DFT results

r2SCAN+rVV10 predicts that orthorhombic SrCaSi(001) covered by P-Ti$_3$AlC(100) has a shortest distance across of 2.48 Å and an interface dipole of 2.18 eV. r2SCAN+rVV10 gives trigonal SiO$_2$(10$\bar{1}$0) covered by rhombohedral KDyS$_2$(10$\bar{1}$4) a shortest distance across of 2.06 Å. r2SCAN+rVV10 gives Pa-3 CuS2(100) on P63mc InN(10-10) a shortest distance across of 1.69 Å and an interface dipole of 0.764 eV. r2SCAN+rVV10 predicts that rhombohedral BiAlO$_3$(11$\bar{2}$0) covered by tetragonal Ga$_2$AsP(112) [zincblende (110)] has a shortest distance across of 1.89 Å and an interface dipole of -0.0365 eV. r2SCAN+rVV10 gives P6/mmm HfB2(10-11) on I-42d AgInS2(101) a shortest distance across of 1.87 Å and an interface dipole of -0.572 eV. r2SCAN+rVV10 predicts that tetragonal Sr$_3$Ti$_2$O$_7$(001) covered by body-centered cubic Na(100) has a shortest distance across of 2.30 Å and an interface dipole of 1.03 eV. r2SCAN+rVV10 gives I-42m V3S(110) on Imm2 SrSi6N8(100) a shortest distance across of 1.93 Å and an interface dipole of -1.09 eV. r2SCAN+rVV10 gives tetragonal PbTiO$_3$(100) covered by rutile-type IrO$_2$(110) a shortest distance across of 1.88 Å and an interface dipole of 1.17 eV. r2SCAN+rVV10 gives monoclinic ZrO$_2$(110) covered by hexagonal Re(10$\bar{1}$0) a shortest distance across of 2.00 Å and an interface dipole of 1.48 eV. r2SCAN+rVV10 predicts that monoclinic ScAl$_3$N$_4$(010) [wurtzite (11-20)] covered by face-centered cubic Al(111) has a shortest distance across of 1.90 Å and an interface dipole of 1.33 eV. r2SCAN+rVV10 predicts that Pbam Y4C5(010) on Pm-3m CsCl(110) has a shortest distance across of 2.74 Å. r2SCAN+rVV10 predicts that orthorhombic PtO$_2$(100) covered by NiAs-type RhTe(10$\bar{1}$0) has a shortest distance across of 2.02 Å and an interface dipole of -2.19 eV.